First-principles data

monoclinic CuTi2O5 (510) surface (space group C2/c, no. 15), terminated by 2 O (out of Ti2O4), with O, Ti2O (out of Ti2O4) and Ti2O4 beneath, from the bulk band edges; HSE06 hybrid DFT; ionisation energy 8.06 eV
orthorhombic CaTiO3 (110) surface (space group Cmcm, no. 63), terminated by 2 O, with O and Ca beneath, from the bulk band edges; HSE06 hybrid DFT; ionisation energy 7.15 eV